Computed values

| Compound | Symmetry | Case | Theory | Remark | Surface energy σ [J m-2] |
|---|---|---|---|---|---|
| CGeSi2 (110) surface | Fmm2, No. 42 | t_film = 13.0 Å | r2SCAN+D3(BJ) | doubtful: it includes the strain energy of another functional's geometry | 1.33 |
| CaCo4In6 (001) surface | I-42m, No. 121 | t_film = 14.3 Å | HSE06 | doubtful: it includes the strain energy of another functional's geometry | 1.07 |
| Al2InIr3 (110) surface | P4/mmm, No. 123 | t_film = 10.5 Å | PBEsol | - | 2.06 |
| Fe5Pd7 | C2/m | (100) surface, 19.8 Å film | r²SCAN | - | 2.16 |
| MnP-type platinum silicide (110) surface | - | t_film = 4.5 Å | HISS | doubtful: it includes the strain energy of another functional's geometry | 1.68 |
| rock-salt tin monoselenide (110) surface | Fm-3m, No. 225 | t_film = 12.6 Å | LDA | doubtful: it includes the strain energy of another functional's geometry | 0.44 |
| Cu4NiPt5 (110) surface | P4/mmm, No. 123 | t_film = 3.8 Å | MACE-MPA-0 (machine-learned potential) | - | 1.76 |
| Ag3Cu2 (110) surface | I4/mmm, No. 139 | t_film = 7.9 Å | MEAM (force field) | - | 1.04 |